Crystal, Case, Theory, Remark, Recoil energy at the ejection threshold [eV], Minimum recoil energy for ejection over the removal energy at frozen geometry
Si(100)-(2×1):H surface (initially one H per dimer atom) with HCl added at a coverage of 5.1 nm⁻², "recoil ejection of SiCl3 from the surface, kick along the outward normal to the group SiCl3 as a whole, which has 1 Si-Si bond to the surface and whose Si lies 1.07 Å below the highest atom, 1.18 nm² cell at 0 K", r2SCAN molecular dynamics, this method missed its lab check on differences between elements' cohesive energies; the threshold for a recoil of one of its atoms alone could be quite different, 4.33, 1.48